Within GGA-PBEsol, the (0001) surface plane of omega-phase Ti (7.5 Å thin film) is found to have a surface energy of 2.7 J/m². In the lab, Ti (P63/mmc) shows a mean surface energy of 1.7 J/m².
Substitutional As on the Se site (site 2 of 4) in MgCd4SSe4 (#44) (x_As = 12.5%) was studied in GGA-PBEsol, where its calculated widest gap near the Fermi level equals 0.597 eV and its calculated gap between filled and empty levels equals 0.000 eV.
BTaO4 (I41/amd) was studied in GGA-PBEsol (remark: doubtful), where its mean electron effective mass equals 4.28 electron masses.
Within GGA-PBE, substitutional Ir on the Pt site in Cu3Au-type PtCu3 (on 1 of 8 sublattice sites) is found to have a lattice constant a of 3.724 Å, a mean distance from the doped site to its 12 nearest neighbours of 2.620 Å and a change in volume per atom of -0.268 %.
Within GGA-PBE, the (110) surface of Cu4OSe (P-43m) (9.9 Å film) is found to have a work function of 5.1 eV.
The (1 1 0) surface plane of B2 AlRu (#221) (6.4 Å thin film) was studied in GGA-PBE, where its density of states within about 0.2 eV of the Fermi level equals 0.942 states/eV per atom.
The (11-20) surface plane of 2H-SiC (#186) (film thickness: 9.2 Å, termination: H) was studied in MS2, where its calculated band gap equals 3.2 eV. Experiment gives bulk SiC (2H, P63mc) a band gap of 3.3 eV.
Within r²SCAN, the (10-10) surface plane of MnPdGe (#189) (16.0 Å thin film) is found to have a net magnetic moment of 1.2 μB per atom.